Simulation summary

- amorphous ZnSnO₃ network, one H2O molecule: PBE0-D3(BJ) on r2SCAN+rVV10 geometries (remark: not checked against measurements; a learned potential made the glass; for the intact gas, which may also react with the glass; in some cells the energy may include a settling of the glass, or a lower site may be missing) solution energy at the most stable site (relative to the free gas, negative if bound, median of 3 cells) -0.44 eV
- amorphous Ga₂O₃ network, one Ne atom: rev-vdW-DF2 on r2SCAN+rVV10 geometries (remark: not checked against measurements; a learned potential made the glass) solution energy at the most stable site (relative to the free gas, negative if bound, median of 5 cells) 0.32 eV
- amorphous GeSe₂ network, one H2O molecule: r2SCAN+rVV10 (remark: not checked against measurements; a learned potential made the glass) solution energy at the most stable site (relative to the free gas, negative if bound, median of 5 cells) -0.56 eV, median solution energy over 5 cells with zero-point correction (most favourable site in each, relative to the free gas, negative if bound) -0.48 eV
- amorphous TiSi₂O₆ network, one Kr atom: r2SCAN+rVV10 (remark: not checked against measurements; a learned potential made the glass; in some cells counted from a lower form of the glass) solution energy at the most stable site (relative to the free gas, negative if bound, median of 5 cells) -0.28 eV, median solution energy over 5 cells with zero-point correction (most favourable site in each, relative to the free gas, negative if bound) -0.27 eV
- amorphous Al3O3N, one Kr atom: r2SCAN on r2SCAN+rVV10 geometries (remark: not checked against measurements; a learned potential made the glass) solution energy at the most stable site (relative to the free gas, negative if bound, median of 5 cells) 2.60 eV
- amorphous GeO2, one He atom: PBE0-D3(BJ) on r2SCAN+rVV10 geometries (remark: not checked against measurements; a learned potential made the glass) solution energy at the most stable site (relative to the free gas, negative if bound, median of 5 cells) -0.04 eV
- amorphous Ta₃N₅ network, one Ar atom: r2SCAN+rVV10 (remark: not checked against measurements; a learned potential made the glass; in some cells counted from a lower form of the glass) solution energy at the most stable site (relative to the free gas, negative if bound, median of 5 cells) 1.40 eV, median solution energy over 5 cells with zero-point correction (most favourable site in each, relative to the free gas, negative if bound) 1.43 eV
- amorphous MgAl₂O₄ network, one H2O molecule: r2SCAN+rVV10 (remark: not checked against measurements; a learned potential made the glass; for the intact gas, which may also react with the glass) solution energy at the most stable site (relative to the free gas, negative if bound, median of 5 cells) -0.63 eV, median solution energy over 5 cells with zero-point correction (most favourable site in each, relative to the free gas, negative if bound) -0.49 eV